{"formula": "WMoSiGe3", "sg": "Cm, monoclinic", "case": "neutral vacancy on the germanium sublattice (V_Ge) (next to 3 Ge, 3 Mo, 2 Si and 2 W), 36 atoms per supercell", "xc": "r²SCAN+SOC", "density of states within about 0.4 eV of the Fermi energy [states/eV per atom]": 0.330}
{"formula": "Ti2Nb2CN3", "sg": "C2/m, monoclinic", "xc": "r²SCAN+SOC", "density of states within about 0.4 eV of the Fermi energy [states/eV per atom]": 0.332}
{"formula": "intermetallic Pd2AgSn", "sg": "P4/mmm, tetragonal", "case": "gold dopant on a palladium site (Au_Pd) (next to 8 Pd and 4 Sn), site fraction 1/16", "xc": "GGA-PBEsol", "density of states within about 0.4 eV of the Fermi energy [states/eV per atom]": 0.492}
{"formula": "W3Mo3Al2", "sg": "R32", "case": "neutral W vacancy, 32-atom cell", "xc": "HISS", "density of states within about 0.4 eV of the Fermi energy [states/eV per atom]": 0.373}
{"formula": "tin telluride SnTe3", "sg": "P4/mmm, tetragonal", "case": "bismuth dopant on a tin site (Bi_Sn), site fraction 1/8", "xc": "r²SCAN", "density of states within about 0.4 eV of the Fermi energy [states/eV per atom]": 0.443}
{"formula": "niobium nitride Nb4N5", "sg": "I4/m, tetragonal", "case": "oxygen dopant on a nitrogen site (O_N) (5-fold site), site fraction 1/20", "xc": "r²SCAN", "density of states within about 0.4 eV of the Fermi energy [states/eV per atom]": 0.240}
{"formula": "intermetallic PtCo3Rh2Al6", "sg": "Amm2, orthorhombic", "xc": "r²SCAN", "density of states within about 0.4 eV of the Fermi energy [states/eV per atom]": 0.315, "largest atomic spin magnetic moment [μB]": 1.041}
{"formula": "Heusler HfPd2Sn", "sg": "Fm-3m, cubic", "xc": "GGA-PBEsol", "density of states within about 0.4 eV of the Fermi energy [states/eV per atom]": 0.407}
{"formula": "yttrium cobalt silicide YCo9Si2", "sg": "I41/amd, tetragonal", "case": "zinc dopant on a silicon site (Zn_Si), site fraction 1/4", "xc": "r²SCAN", "density of states within about 0.4 eV of the Fermi energy [states/eV per atom]": 0.934, "DOS spin polarization near E_F [%]": -57.22, "total magnetization of the cell [μB]": 25.85, "largest atomic spin magnetic moment [μB]": 1.749}
{"formula": "scandium chromium oxide ScCrO4", "sg": "I41/amd, tetragonal", "case": "vanadium dopant on a chromium site, site fraction 1/6", "xc": "HSE", "density of states within about 0.4 eV of the Fermi energy [states/eV per atom]": 0.002, "total magnetization of the cell [μB]": 5, "largest atomic spin magnetic moment [μB]": 0.848}
{"formula": "intermetallic LaPtBi", "sg": "P63mc, hexagonal", "case": "neutral vacancy on the lanthanum sublattice (V_La), 54 atoms per supercell", "xc": "HSE03", "density of states within about 0.4 eV of the Fermi energy [states/eV per atom]": 0.204}
{"formula": "lanthanum tin chloride La5Sn3Cl", "sg": "P63/mcm, hexagonal", "case": "neutral interstitial nitrogen (N_i), 36 atoms per supercell", "xc": "r²SCAN", "remark": "doubtful: the average over energy may be far from the value at the Fermi level itself, and can even change the other way", "density of states within about 0.4 eV of the Fermi energy [states/eV per atom]": 0.675}
{"formula": "Ba3SrMg8", "sg": "P3m1", "xc": "HSE", "density of states within about 0.4 eV of the Fermi energy [states/eV per atom]": 0.673}
{"formula": "barium ruthenium platinum oxide BaRuPtO6", "sg": "P312, trigonal", "case": "neutral interstitial copper (Cu_i), 27 atoms per supercell", "xc": "HSE", "remark": "doubtful: the run may have ended in a false, metastable or unconverged electronic or spin state", "density of states within about 0.4 eV of the Fermi energy [states/eV per atom]": 0.090, "DOS spin polarization near E_F [%]": 90.22}
{"formula": "intermetallic Ag2AuSn4", "sg": "C2/m, monoclinic", "xc": "r²SCAN", "density of states within about 0.4 eV of the Fermi energy [states/eV per atom]": 0.383}
{"formula": "Cu2ZnGeS2Te2", "sg": "Fmm2, orthorhombic", "xc": "TPSS", "density of states within about 0.4 eV of the Fermi energy [states/eV per atom]": 0.139}
{"formula": "A15 V3Pd", "sg": "Pm-3n, cubic", "case": "molybdenum dopant on a vanadium site (Mo_V), dopant: Mo, 16.7%", "xc": "LDA", "density of states within about 0.4 eV of the Fermi energy [states/eV per atom]": 1.310}
{"formula": "HfRuNiSi2", "sg": "I-4m2", "case": "neutral Ru-on-Hf antisite, 25-atom cell", "xc": "GGA-PBEsol", "density of states within about 0.4 eV of the Fermi energy [states/eV per atom]": 0.512}
{"formula": "Sc4RhPd2Ga", "sg": "R-3m", "case": "Ag substituting for Pd, 1 in 8", "xc": "r²SCAN+SOC", "density of states within about 0.4 eV of the Fermi energy [states/eV per atom]": 0.560}
{"formula": "Ti2InN", "sg": "R3m", "case": "neutral In vacancy, 28-atom cell", "xc": "LDA", "density of states within about 0.4 eV of the Fermi energy [states/eV per atom]": 0.652}
{"formula": "In4NAs2Sb", "sg": "R3m, rhombohedral", "xc": "rev-vdW-DF2", "density of states within about 0.4 eV of the Fermi energy [states/eV per atom]": 0.135}
{"formula": "intermetallic CoCuIn2", "sg": "P4/mmm, tetragonal", "case": "gold dopant on a copper site (Au_Cu), site fraction 1/8", "xc": "r²SCAN+rVV10", "density of states within about 0.4 eV of the Fermi energy [states/eV per atom]": 0.359, "total magnetization of the cell [μB]": 0.000, "largest atomic spin magnetic moment [μB]": 1.235}
{"formula": "magnesium lanthanum copper silicide MgLaCu2Si2", "sg": "C2/m, monoclinic", "case": "gold dopant on a copper site (Au_Cu), site fraction 1/8", "xc": "SOGGA11", "density of states within about 0.4 eV of the Fermi energy [states/eV per atom]": 0.366}
{"formula": "lanthanum zinc silicide La2ZnSi", "sg": "P21/m, monoclinic", "case": "neutral interstitial carbon (C_i), 32 atoms per supercell", "xc": "GGA-PBEsol", "density of states within about 0.4 eV of the Fermi energy [states/eV per atom]": 0.914}
{"formula": "intermetallic CaZn11", "sg": "I41/amd, tetragonal", "case": "aluminum dopant on a zinc site (Al_Zn) (site 3 of 3), site fraction 1/22", "xc": "GGA-PBEsol", "density of states within about 0.4 eV of the Fermi energy [states/eV per atom]": 0.209}
{"formula": "Ta2IrAl3", "sg": "P63/mmc", "case": "neutral Ir vacancy, 36-atom cell", "xc": "r²SCAN+SOC", "density of states within about 0.4 eV of the Fermi energy [states/eV per atom]": 0.510}
{"formula": "intermetallic SrMg8Ir4", "sg": "I4/mmm, tetragonal", "case": "neutral interstitial magnesium (Mg_i), 52 atoms per supercell", "xc": "HSE", "density of states within about 0.4 eV of the Fermi energy [states/eV per atom]": 0.410}
{"formula": "lanthanum iridium rhodium germanide La2Ir3RhGe4", "sg": "P-4m2, tetragonal", "case": "neutral interstitial hydrogen (H_i), 30 atoms per supercell", "xc": "GGA-PBEsol", "density of states within about 0.4 eV of the Fermi energy [states/eV per atom]": 0.541}
{"formula": "ordered Ta0.75Nb0.25Ru", "sg": "P4/mmm, tetragonal", "xc": "WC", "density of states within about 0.4 eV of the Fermi energy [states/eV per atom]": 0.836}
{"formula": "chromium cobalt arsenide CrCo5As", "sg": "P4/mmm, tetragonal", "xc": "r²SCAN", "remark": "doubtful", "density of states within about 0.4 eV of the Fermi energy [states/eV per atom]": 0.887, "DOS spin polarization near E_F [%]": -73.79, "largest atomic spin magnetic moment [μB]": 2.426}
{"formula": "MAX-phase Nb2GaC", "case": "bromine dopant on a carbon site (Br_C), site fraction 1/8", "xc": "MS1", "density of states within about 0.4 eV of the Fermi energy [states/eV per atom]": 0.447}
{"formula": "intermetallic TiAu4", "sg": "I4/m, tetragonal", "xc": "LDA+SOC", "remark": "doubtful: the average over energy may be far from the value at the Fermi level itself, and can even change the other way", "density of states within about 0.4 eV of the Fermi energy [states/eV per atom]": 0.754}